First-principles data

An S atom (bonded to 3 F, and to O of the surface) of intact adsorbed SF4 on hydroxylated monoclinic HfO2(-111), with 2.3 terminal OH and 2.3 bridging OH per nm² (coverage 0.76 per nm²) was studied in r²SCAN ΔSCF on r²SCAN+rVV10 geometries (remark: its lab check passed, but had no case like this; partly dissociated, with a bond stretched by over 18%; at best metastable, as a reacted form is lower; less sure, as electrons probably drifted into a level that the hole pulls down; functionals disagree widely), where its S 2p3/2 binding energy (referenced to the vacuum level of the adsorbate-free surface, calibrated to one measured line) equals 175.21 eV.